DFT results

RPBE ΔSCF on r2SCAN+rVV10 geometries run on bare Ru(0001), N atom (in C2H6N; bonded to 2 C, and to 2 Ru of the surface) of the adsorbed product of the step SiMe3* → SiMe2* + Me* (earlier: SiMe3(NMe2) dissociates at its bond to NMe2), coverage 0.99 per nm² (remark: its lab check passed, but had no case like this; the product may have lower forms) finished: EB(N 1s) (EF = 0, calibrated to one experimental line) = 398.51 eV
r2SCAN+rVV10 run on α-cristobalite SiO2(101) with a surface NH2 density of 4.9 nm⁻², loss peak (mostly the scissor of NH2 bonded to Si; the higher in wavenumber of 2 such) in the infrared difference spectrum (after less before, reacting groups only, field normal to the surface, 20 cm-1 line width) of the step N-H* + HfCl4 → N-HfCl3* + HCl, cell covering 1.6 square nanometres (remark: such values missed their lab check in r2SCAN+rVV10; one of several forms of this termination; the product may have lower forms) finished: harmonic vibrational wavenumber ν̃ = 1601 1/cm
ωB97X-D3(BJ) run on gas-phase ligand exchange Ru(CH3)Cp(CO)2 + AlH3 → RuHCp(CO)2 + AlH2(CH3) finished: length of the new ruthenium–hydrogen bond in the first reaction product = 1.58 Å, MBO(Ru–H) for the new bond in the first product = 0.82, net atomic charge of Ru in the first product by Hirshfeld partitioning = 0.26 e, d(Al–C) of the new bond in the second product = 1.95 Å, Mayer bond index for the Al-C bond formed in the second product = 1.07, Hirshfeld charge on Al in the second product = 0.52 e
transition-state theory on ωB97M-V//r2SCAN+rVV10 run on a-HfO2 with 6.7 F/nm², reaction aniline → NHPh* + H* (by N-H scission), supercell area 1.19 nm², p_gas = 10 Pa (remark: r2SCAN+rVV10 missed its lab check on sticking probabilities; includes a rearrangement of the surface; one patch of a glass that a learned potential made; the slab has a lower form; with estimated vibrations) finished: kB T² d ln k/dT for the reaction from the adsorbed state at 250 °C = 1.30 eV, log10 of the forward rate constant from the adsorbed state (s⁻¹) at 250 °C = 0.0, log10(forward TOF / s⁻¹) at 250 °C, without the back reaction = -0.1
CCSD(T)//ωB97X-D3(BJ) run on F atom loss from gaseous HfF(NH3) to form Hf(NH3) (remark: not checked against measurements) finished: bond dissociation energy at 0 K = 7.22 eV
ωB97M-V/SMD//B3LYP-D4 run on neutral Ga–P bond hydrolysis in Ga(OH)2(H2O)–PH2 (GaP cluster model) in water, hydrolysis in pure water, 6 additional explicit water molecules (remark: this method missed its lab check; the change with temperature is unreliable; the metal has fewer neighbors than in many solids, so may react far more easily than its film; the metal may hold too few waters; ωB97M-V's barriers on metals are below measured ones) finished: Gibbs free energy barrier at 80 °C (largest rise from the reactants or any preceding minimum) = 70.0 kJ mol⁻¹, common logarithm of the transition-state theory (TST) rate per bond per second in pure water at 80 °C = 2.5, Gibbs free energy barrier at 160 °C (largest rise from the reactants or any preceding minimum) = 86.9 kJ mol⁻¹, common logarithm of the transition-state theory (TST) rate per bond per second in pure water at 160 °C = 2.5
PBE0-D3(BJ)/SMD//B3LYP-D4 run on the aqueous cleavage of the Si-N bond of Si(OSi(OH)3)(OH)2-NHSiH3 (a cluster model of nitride with silica on it) by water, 3 further explicit waters, in pure water, associative path (remark: this method missed its lab check; in ωB97M-V/SMD it lies below a neighboring minimum, so is no barrier from that side) finished: free energy of the second transition state (2 hydrogen transfers) with respect to the isolated reactants at 25 °C = 55.9 kJ mol⁻¹
r2SCAN+rVV10 run on TiN(111), with a full layer of O in the places of the next N, and H on one O in three, reaction O-H* + SiMe3(NMe2) → O-SiMe3* + HNMe2 (first ligand exchange), 0.93 nm² cell (remark: the saddle covers only a later part of the step) finished: d(H–N) at the TS (bond formed) = 1.02 Å, d(Si–O) at the TS (bond formed) = 1.97 Å, transition-state interatomic distance of the O–H bond broken in the reaction = 1.79 Å, transition-state interatomic distance of the Si–N bond broken in the reaction = 2.07 Å, lower-bound estimate of the transition structure's imaginary frequency = 78 1/cm